DFT results

PBEsol gives NaLiO2 (Cmcm) (remark: doubtful: the cell and its end members may not have kept one structure) an energy of mixing from LiO and NaO in the P63/mmc structure of 86.40 meV/atom.